Computed values

crystal; space group; case; functional; result
monoclinic VAg4; No. 12; -; hybrid DFT (HSE06); magnetic moment 0.00 Bohr magnetons per atom
BeZn4Se2Te3; R3m; -; SevenNet-0 (machine-learned potential); "Voigt–Reuss–Hill shear modulus 14.79 GPa; Young's modulus (Voigt–Reuss–Hill average) 40.28 GPa; elastic constant C11 72.28 GPa; elastic constant C12 38.37 GPa; elastic constant C13 32.66 GPa; elastic constant C33 85.36 GPa"
magnesium metagermanate ilmenite; -; [1-100] axis strained by -1.5%, remaining dimensions unchanged; PET-OMAD-S (machine-learned potential); "total energy per atom referenced to zero strain 2.464 meV per atom; uniaxial normal stress (compression negative) -5.434 GPa"
monoclinic copper pyroarsenate; No. 12; uniaxial strain ε = +1.6% along [001]; HSEsol; calculated E_gap 3.01 eV
cubic Pd2CoSn; No. 216; -; BEEF-vdW; magnetic moment 0.34 Bohr magnetons per atom
monoclinic Mg2Ge2P3As; No. 6; uniaxial strain ε = -1% along [001]; r2SCAN0; "total energy per atom referenced to zero strain 0.605 meV per atom; uniaxial normal stress (compression negative) -0.872 GPa"
Ir4Co; R-3m; -; DFT (PBEsol); "density of electronic states g(E) within roughly 0.2 eV on either side of the Fermi level 1.023 states/eV per atom; spin polarization around the Fermi energy -10.48 %; largest on-site spin moment 1.487 μB"
hexagonal Ta4Nb3; No. 191; -; DFT (PBEsol); "density of electronic states g(E) within roughly 0.2 eV on either side of the Fermi level 0.991 states/eV per atom; Voigt–Reuss–Hill shear modulus 50.23 GPa; Young's modulus (Voigt–Reuss–Hill average) 138.7 GPa; elastic constant C11 276.2 GPa; elastic constant C12 151.2 GPa; elastic constant C13 144.2 GPa"